Calculations on TaHCp adsorbed on N-terminated ε-TaN(10-11) with rev-vdW-DF2 yield a shortest Ta–N bond length between adsorbate and surface of 2.10 Å, a shortest bond from adsorbate Ta to surface Ta of 2.83 Å, a shortest H–Ta bond length between adsorbate and surface of 1.95 Å, a longest intra-adsorbate Ta-C bond length of 2.42 Å, a d_max(C-C) within the adsorbate of 1.43 Å and a d(Ta–H) in the adsorbate of 1.90 Å.